Formula; Space group; Case; experimental value; Theory; E_vac − EF [eV]
hcp technetium; #194; (0001) facet; Tc (P63/mmc): work function = 4.58 eV (polycrystal); r2SCAN; 4.7
eta2-CuAl; #12; (31-3) facet; -; r2SCAN; 4.7
Ba4BiSe3; Pm-3m; (110) surface; -; r²SCAN+rVV10; 3.5
MgAlB4; #191; (10-13) facet; -; r²SCAN+rVV10; 4.0
Pt2In3; #164; (01-18) facet; -; r2SCAN; 4.5
Y3Ni3Ir; #148; (11-20) facet, spin-unpolarized; -; r2SCAN; 3.3
HoErWB6; Pbam; (231) surface; -; r²SCAN+rVV10; 3.8
ZrPtAu2; Pmmn; (201) surface; -; r2SCAN; 4.6
PdPtSb2Se2; #29; (100) facet; -; r²SCAN+rVV10; 4.8
CdHf2Zr2N3; P63/mmc; (10-10) surface; -; r2SCAN; 3.3
Th5Bi3; P63/mcm; (10-11) surface; -; r²SCAN+rVV10; 3.3
Mg2Pd4InSn; #166; (01-18) facet; -; r2SCAN; 4.3
Ta4PtZn2; Cmmm; (201) surface; -; r2SCAN; 4.3
Pt3Ga2Si4; #127; (111) facet; -; r2SCAN; 4.7
Pa2GeSe; #141; (100) facet; -; r²SCAN+rVV10; 3.4
PtSbAs; #62; (101) facet; -; LDA; 4.9
SrCa2CuZn2Si3; #63; (011) facet; -; LDA; 3.8
Pt3Ga2GeSi3; #59; (010) facet; -; r2SCAN; 4.9
Ti6C5N2; #164; (0001) facet; -; r²SCAN+rVV10; 7.8
PtRuTe4; P21/c; (010) surface; -; r²SCAN+rVV10; 4.6
LaReB4; #55; (110) facet; -; r²SCAN+rVV10; 2.9
D03 TaW3; -; (331) facet; -; r²SCAN+rVV10; 4.5
CuAl2-type dimolybdenum boride; -; (103) facet; -; r2SCAN; 4.4
Zr4NiGe; #97; (001) facet, spin-unpolarized; -; PBEsol; 4.2